DFT results

[DFT-LDA] SnBiSbTe₄ [R3m, #160], 2D form, 2-layer stack (remark: doubtful): electron affinity = 4.61 eV